Calculated properties

Compound, System, Functional, Remark, Ga 2p binding-energy shift from the defect-free crystal in the initial-state approximation (average of 4 atoms 2.8 Å from the defect center) [eV], Initial-state Ga 2p core-level binding energy shift relative to the pristine crystal for an atom 3.5 Å from the defect center [eV], Initial-state Ga 2p core-level binding energy shift relative to the pristine crystal for an atom 3.9 Å from the defect center [eV], Ga 2p binding-energy shift from the defect-free crystal in the initial-state approximation (average of 2 atoms 4.2 Å from the defect center) [eV], Ga 2p binding-energy shift from the defect-free crystal in the initial-state approximation (average of 2 atoms 4.5 Å from the defect center) [eV]
hexagonal GaN, "In–Mg complex (In_Ga–Mg_Ga), charge state -1", r2SCAN, "such values missed their lab check, which had only other elements", -0.52, -0.47, -0.41, -0.47, -0.46